First-principles data

Calculations on Ca5MgCu2 (Immm, #71) with DFT (r2SCAN) (remark: metallic, and in good metals electrons carry most of the heat) yield a bulk over shear modulus of 2.44, a longitudinal sound speed of 4.08 km/s, a transverse sound speed of 2.10 km/s, a mean sound speed of 2.35 km/s, a Debye temperature of 223 K and a minimum lattice thermal conductivity of 0.47 W/(m K).